Simulation summary

At the non-spin-polarized r²SCAN+rVV10//rev-vdW-DF2 in VASP level, the reaction CH4* → CH3* + H* on CsCl-type RuSi(110) (remark: the same calculation in rev-vdW-DF2 missed its lab check; these minima needn't be the lowest) shows a forward energy barrier measured from the nearest reactant-side minimum along the reaction path of 1.005 eV and an intrinsic reverse barrier from the local minimum adjoining the transition state on the product side of 0.115 eV.

At the non-spin-polarized r²SCAN+rVV10//rev-vdW-DF2 level, the reaction Ir(C2H4)(Cp)* → Ir(C2H4)* + (Cp)* on IrAl(110) (remark: the same calculation in rev-vdW-DF2 missed its lab check; these minima needn't be the lowest) shows a forward energy barrier measured from the nearest reactant-side minimum along the reaction path of 0.815 eV and an intrinsic reverse barrier from the local minimum adjoining the transition state on the product side of 0.100 eV.

At the non-spin-polarized r²SCAN+rVV10//rev-vdW-DF2 in VASP level, CH2NH* decomposition to CH2N* + H* on IrSi(011) (remark: the same calculation in rev-vdW-DF2 missed its lab check; these minima needn't be the lowest) shows a forward energy barrier measured from the nearest reactant-side minimum along the reaction path of 0.879 eV and an intrinsic reverse barrier from the local minimum adjoining the transition state on the product side of 0.742 eV.

At the non-spin-polarized r²SCAN+rVV10//rev-vdW-DF2 in VASP level, the reaction of adsorbed MoOF4 with adsorbed BH2 to form adsorbed MoOF3 and BH2F on Mo(110) (remark: the same calculation in rev-vdW-DF2 missed its lab check; these minima needn't be the lowest) shows a forward energy barrier measured from the nearest reactant-side minimum along the reaction path of 0.906 eV and an intrinsic reverse barrier from the local minimum adjoining the transition state on the product side of 0.796 eV.

According to non-spin-polarized r²SCAN+rVV10//rev-vdW-DF2, CF3C(O)O(a) → CF3CO(a) + O(a) on the Rh(211) facet (remark: the same calculation in rev-vdW-DF2 missed its lab check; these minima needn't be the lowest) has a forward energy barrier measured from the nearest reactant-side minimum along the reaction path of 0.410 eV and an intrinsic reverse barrier from the local minimum adjoining the transition state on the product side of 0.553 eV.

According to non-spin-polarized r²SCAN+rVV10//rev-vdW-DF2 in VASP, CH3CH* decomposition to CH3C* + H* on Al3Ta(110) (remark: the same calculation in rev-vdW-DF2 missed its lab check; these minima needn't be the lowest) has a forward energy barrier measured from the nearest reactant-side minimum along the reaction path of 0.572 eV and an intrinsic reverse barrier from the local minimum adjoining the transition state on the product side of 0.200 eV.

According to non-spin-polarized r²SCAN+rVV10//rev-vdW-DF2 in VASP, SiF3I* decomposition to SiF3* + I* on NbSi2(10-12) (remark: the same calculation in rev-vdW-DF2 missed its lab check; these minima needn't be the lowest) has a forward energy barrier measured from the nearest reactant-side minimum along the reaction path of 0.175 eV and an intrinsic reverse barrier from the local minimum adjoining the transition state on the product side of 1.431 eV.

According to non-spin-polarized r²SCAN+rVV10//rev-vdW-DF2, the reaction CH2CH* → CH2* + CH* on NiSi2(111) (remark: the same calculation in rev-vdW-DF2 missed its lab check; these minima needn't be the lowest) has a forward energy barrier measured from the nearest reactant-side minimum along the reaction path of 2.081 eV and an intrinsic reverse barrier from the local minimum adjoining the transition state on the product side of 1.096 eV.